Computed values

Formula, Symmetry, Method, Result
Cr2Ni9Ga, P4/mmm, DFT-r2SCAN, ΔHf -0.08 eV per atom
Nd7AsBr12, R-3, r2SCAN+rVV10, nearest-neighbour Nd–As distance 2.78 Å; nearest-neighbour Nd–Br distance 2.95 Å
Y2AuZn, P4/mmm, DFT-r2SCAN, interband ε2 at 0.5 eV 89; interband ε2 at 0.75 eV 48; interband ε2 at 1 eV 20; interband ε2 at 1.25 eV 16; interband ε2 at 1.5 eV 15; interband ε2 at 2 eV 11
CrPd6Zn5, Cmmm, DFT-r2SCAN, nearest-neighbour Pd–Zn distance 2.60 Å; nearest-neighbour Cr–Pd distance 2.68 Å